Computed values

hexagonal SiC (4H, P6₃mc) with 1.3×10²¹ N atoms/cm³ occupying 2.78% of the Si positions, periodic array of neutral dopants, site beside 4 C (quasi-cubic), at the undoped r2SCAN lattice, site symmetry m, no spin-orbit coupling
functional: r²SCAN
remark: not checked against measurements; another form is close in energy, and other methods may prefer it; the valence band edge is ill-defined
calculated mean energy of the second-lowest minority-spin impurity band in the gap (above the valence band edge): 2.07 eV
calculated bottom of the second-lowest minority-spin impurity band in the gap (above the valence band edge): 1.65 eV
calculated top of the second-lowest minority-spin impurity band in the gap (above the valence band edge): 2.34 eV
filling of the second-lowest minority-spin impurity band in the gap: 0.0 %
share on N of the second-lowest minority-spin impurity band in the gap: 28 %
projected weight on the nitrogen dopant's neighbours of the second-lowest minority-spin impurity band in the band gap: 31 %

F-43m 3C-SiC with In impurities filling 3.12% of the C sites (N_In = 1.5×10²¹ cm⁻³), periodic array of neutral dopants, at the undoped r2SCAN lattice, no spin-orbit coupling
functional: r²SCAN
remark: not checked against measurements
calculated mean energy of the second-lowest minority-spin impurity band in the gap (above the valence band edge): 1.90 eV
calculated bottom of the second-lowest minority-spin impurity band in the gap (above the valence band edge): 1.77 eV
calculated top of the second-lowest minority-spin impurity band in the gap (above the valence band edge): 2.13 eV
filling of the second-lowest minority-spin impurity band in the gap: 51 %
share on In of the second-lowest minority-spin impurity band in the gap: 31 %
projected weight on the indium dopant's neighbours of the second-lowest minority-spin impurity band in the band gap: 25 %

P6₃mc phase of GaN with 1.39% of its nitrogen atoms replaced by germanium (6.1×10²⁰ cm⁻³), periodic array of neutral dopants, at the undoped r2SCAN lattice, no spin-orbit coupling
functional: LAK on r²SCAN geometries
remark: not checked against measurements
calculated mean energy of the second-lowest minority-spin impurity band in the gap (above the valence band edge): 1.24 eV
calculated bottom of the second-lowest minority-spin impurity band in the gap (above the valence band edge): 1.17 eV
calculated top of the second-lowest minority-spin impurity band in the gap (above the valence band edge): 1.31 eV
filling of the second-lowest minority-spin impurity band in the gap: 50 %
share on Ge of the second-lowest minority-spin impurity band in the gap: 31 %
projected weight on the germanium dopant's neighbours of the second-lowest minority-spin impurity band in the band gap: 26 %

GaN (P63mc) with Ge on 6.25% of the N sites (2.7×10²¹ cm⁻³), periodic array of neutral dopants, at the undoped r2SCAN lattice, no spin-orbit coupling
functional: r²SCAN
remark: not checked against measurements; the valence band edge is ill-defined
calculated mean energy of the second-lowest minority-spin impurity band in the gap (above the valence band edge): 1.02 eV
calculated bottom of the second-lowest minority-spin impurity band in the gap (above the valence band edge): 0.75 eV
calculated top of the second-lowest minority-spin impurity band in the gap (above the valence band edge): 2.24 eV
filling of the second-lowest minority-spin impurity band in the gap: 84 %
share on Ge of the second-lowest minority-spin impurity band in the gap: 31 %
projected weight on the germanium dopant's neighbours of the second-lowest minority-spin impurity band in the band gap: 27 %

3C-SiC (F-43m) with Al on 1.56% of the C sites (7.6×10²⁰ cm⁻³), periodic array of neutral dopants, at the undoped r2SCAN lattice, no spin-orbit coupling
functional: r²SCAN
remark: not checked against measurements
calculated mean energy of the second-lowest minority-spin impurity band in the gap (above the valence band edge): 1.44 eV
calculated bottom of the second-lowest minority-spin impurity band in the gap (above the valence band edge): 1.31 eV
calculated top of the second-lowest minority-spin impurity band in the gap (above the valence band edge): 1.59 eV
filling of the second-lowest minority-spin impurity band in the gap: 52 %
share on Al of the second-lowest minority-spin impurity band in the gap: 20 %
projected weight on the aluminum dopant's neighbours of the second-lowest minority-spin impurity band in the band gap: 30 %

hexagonal SiC (4H, P6₃mc) with 3.0×10²¹ Sb atoms/cm³ occupying 6.25% of the C positions, periodic array of neutral dopants, site beside 4 Si (hexagonal), at the undoped r2SCAN lattice, site symmetry 3m, no spin-orbit coupling
functional: TASK on r²SCAN geometries
remark: not checked against measurements; another form is close in energy, and other methods may prefer it; the valence band edge is ill-defined
calculated mean energy of the second-lowest minority-spin impurity band in the gap (above the valence band edge): 1.13 eV
calculated bottom of the second-lowest minority-spin impurity band in the gap (above the valence band edge): 0.070 eV
calculated top of the second-lowest minority-spin impurity band in the gap (above the valence band edge): 1.98 eV
filling of the second-lowest minority-spin impurity band in the gap: 99 %
share on Sb of the second-lowest minority-spin impurity band in the gap: 43 %
projected weight on the antimony dopant's neighbours of the second-lowest minority-spin impurity band in the band gap: 20 %

F-43m 3C-SiC with In impurities filling 3.7% of the C sites (N_In = 1.8×10²¹ cm⁻³), periodic array of neutral dopants, at the undoped r2SCAN lattice, no spin-orbit coupling
functional: r²SCAN
remark: not checked against measurements
calculated mean energy of the second-lowest minority-spin impurity band in the gap (above the valence band edge): 1.92 eV
calculated bottom of the second-lowest minority-spin impurity band in the gap (above the valence band edge): 1.62 eV
calculated top of the second-lowest minority-spin impurity band in the gap (above the valence band edge): 2.35 eV
filling of the second-lowest minority-spin impurity band in the gap: 80 %
share on In of the second-lowest minority-spin impurity band in the gap: 30 %
projected weight on the indium dopant's neighbours of the second-lowest minority-spin impurity band in the band gap: 25 %

hexagonal SiC (4H, P6₃mc) with 3.0×10²¹ Ga atoms/cm³ occupying 6.25% of the C positions, periodic array of neutral dopants, site beside 4 Si (hexagonal), at the undoped r2SCAN lattice, site symmetry 3m, no spin-orbit coupling
functional: LAK on r²SCAN geometries
remark: not checked against measurements; another form is close in energy, and other methods may prefer it; the valence band edge is ill-defined
calculated mean energy of the second-lowest minority-spin impurity band in the gap (above the valence band edge): 1.09 eV
calculated bottom of the second-lowest minority-spin impurity band in the gap (above the valence band edge): 0.59 eV
calculated top of the second-lowest minority-spin impurity band in the gap (above the valence band edge): 2.68 eV
filling of the second-lowest minority-spin impurity band in the gap: 83 %
share on Ga of the second-lowest minority-spin impurity band in the gap: 33 %
projected weight on the gallium dopant's neighbours of the second-lowest minority-spin impurity band in the band gap: 28 %

3C-SiC (F-43m) with Ga on 3.7% of the C sites (1.8×10²¹ cm⁻³), periodic array of neutral dopants, at the undoped r2SCAN lattice, no spin-orbit coupling
functional: HSE06 on r²SCAN geometries
remark: not checked against measurements; the valence band edge is ill-defined
calculated mean energy of the second-lowest minority-spin impurity band in the gap (above the valence band edge): 1.69 eV
calculated bottom of the second-lowest minority-spin impurity band in the gap (above the valence band edge): 1.20 eV
calculated top of the second-lowest minority-spin impurity band in the gap (above the valence band edge): 2.02 eV
filling of the second-lowest minority-spin impurity band in the gap: 56 %
share on Ga of the second-lowest minority-spin impurity band in the gap: 31 %
projected weight on the gallium dopant's neighbours of the second-lowest minority-spin impurity band in the band gap: 26 %

GaN (hexagonal, P63mc) with 2.78% Ge occupancy on the N site (1.2×10²¹ cm⁻³), periodic array of neutral dopants, at the undoped r2SCAN lattice, no spin-orbit coupling
functional: LAK on r²SCAN geometries
remark: not checked against measurements; the valence band edge is ill-defined
calculated mean energy of the second-lowest minority-spin impurity band in the gap (above the valence band edge): 1.09 eV
calculated bottom of the second-lowest minority-spin impurity band in the gap (above the valence band edge): 0.84 eV
calculated top of the second-lowest minority-spin impurity band in the gap (above the valence band edge): 1.61 eV
filling of the second-lowest minority-spin impurity band in the gap: 87 %
share on Ge of the second-lowest minority-spin impurity band in the gap: 31 %
projected weight on the germanium dopant's neighbours of the second-lowest minority-spin impurity band in the band gap: 28 %